SnGe₃Si₂N₈ in Pm, uniaxial [010] strain of -1.6% / SevenNet-0 (machine-learned potential) / cell volume per atom: 13 Å3/atom